Calculated properties

Compound & Functional & Remark & Result \\
\hline
B$_{35}$Ni$_{50}$Ta$_{15}$ metallic glass & r²SCAN & a learned potential made the glass & density 10.06 g/cm³; mean bond length 2.392 Å; formation energy -0.229 eV/atom \\
B$_{35}$Co$_{65}$ metallic glass & r²SCAN & a learned potential made the glass & density 7.928 g/cm³; mean coordination 11.9; mean bond length 2.325 Å; formation energy -0.0352 eV/atom \\
amorphous Si70Al30 oxide & r²SCAN+rVV10 & a learned potential made the glass & density 2.410 g/cm³; Young's modulus 78.0 GPa; mean coordination of the cations 4.02; mean bond length 1.657 Å; formation energy -3.00 eV/atom \\
a-ZnO-GeO$_2$-WO$_3$-In$_2$O$_3$ (31.2 mol% GeO$_2$, 20.8 mol% WO$_3$ and 4.2 mol% In$_2$O$_3$, balance ZnO) & r²SCAN+rVV10 & a learned potential made the glass & density 5.580 g/cm³; Young's modulus 65.9 GPa; mean coordination of the cations 4.60; mean bond length 1.914 Å; formation energy -1.84 eV/atom \\
La$_{18}$Ni$_{72}$P$_{10}$ metallic glass & r²SCAN & a learned potential made the glass & density 7.827 g/cm³; mean coordination 11.1; mean bond length 2.710 Å; formation energy -0.331 eV/atom \\
a-Ge$_{14}$S$_{16}$Sb$_{20}$Se$_{50}$ & r²SCAN+rVV10 & a learned potential made the glass & density 4.416 g/cm³; Young's modulus 16.6 GPa; mean coordination 2.52; mean bond length 2.466 Å; formation energy -0.191 eV/atom \\
amorphous Fe60B27Ti13 & r²SCAN & a learned potential made the glass & density 6.664 g/cm³; mean coordination 12.0; mean bond length 2.478 Å; formation energy -0.0965 eV/atom \\
amorphous Si71Al23B6 oxynitride with 30% N & r²SCAN+rVV10 & a learned potential made the glass & density 2.607 g/cm³; Young's modulus 121 GPa; mean coordination of the cations 3.97; mean bond length 1.693 Å; formation energy -2.33 eV/atom \\
a-As$_5$Se$_{15}$Te$_{80}$ & r²SCAN+rVV10 & a learned potential made the glass & density 5.549 g/cm³; Young's modulus 18.6 GPa; mean coordination 2.25; mean bond length 2.761 Å; formation energy 0.112 eV/atom \\
a-As$_{19}$Sb$_{42}$Se$_{39}$ & r²SCAN+rVV10 & a learned potential made the glass & density 5.368 g/cm³; Young's modulus 24.5 GPa; mean coordination 2.70; mean bond length 2.661 Å; formation energy -0.0615 eV/atom \\
amorphous Zr50Pb27Ti23 oxide & r²SCAN+rVV10 & a learned potential made the glass & density 6.055 g/cm³; Young's modulus 85.3 GPa; mean coordination of the cations 5.83; mean bond length 2.175 Å; formation energy -3.08 eV/atom \\
a-Ta$_2$O$_5$-Al$_2$O$_3$-La$_2$O$_3$ (36 mol% Al$_2$O$_3$ and 13 mol% La$_2$O$_3$, balance Ta$_2$O$_5$) & r²SCAN+rVV10 & a learned potential made the glass & density 6.402 g/cm³; Young's modulus 115 GPa; mean coordination of the cations 5.59; mean bond length 2.019 Å; formation energy -3.19 eV/atom \\
a-Ta$_2$O$_5$-SiO$_2$-ZrO$_2$-Y$_2$O$_3$ (28.9 mol% ZrO$_2$, 25 mol% Ta$_2$O$_5$ and 6.6 mol% Y$_2$O$_3$, balance SiO$_2$) & r²SCAN+rVV10 & a learned potential made the glass & density 5.496 g/cm³; Young's modulus 81.1 GPa; mean coordination of the cations 5.34; mean bond length 1.972 Å; formation energy -3.20 eV/atom \\
a-SiO$_2$-CaO-B$_2$O$_3$ (42.3 mol% CaO and 14.3 mol% B$_2$O$_3$, balance SiO$_2$) & r²SCAN+rVV10 & a learned potential made the glass & density 2.624 g/cm³; Young's modulus 58.6 GPa; mean coordination of the cations 4.62; mean bond length 1.968 Å; formation energy -3.04 eV/atom \\
B$_{28}$Fe$_{34}$Ni$_{38}$ metallic glass & r²SCAN & a learned potential made the glass & density 7.695 g/cm³; mean coordination 12.1; mean bond length 2.380 Å; formation energy -0.0688 eV/atom \\
a-Si$_{0.56}$Al$_{0.22}$Zr$_{0.22}$O$_x$N$_y$ (N/(N+O) = 0.22) & r²SCAN+rVV10 & a learned potential made the glass & density 3.387 g/cm³; Young's modulus 118 GPa; mean coordination of the cations 4.52; mean bond length 1.845 Å; formation energy -2.68 eV/atom \\